First-principles data

Crystal  Space group  Theory  Remark  E_mix (ref. Mg₂Cd₆S₃Se₅ and Zn₂Cd₆S₃Se₅, both Cm) [meV atom⁻¹]
Cd₆ZnMgS₃Se₅  Cm  DFT (r2SCAN)  doubtful: it includes the strain energy of another functional's geometry  -0.398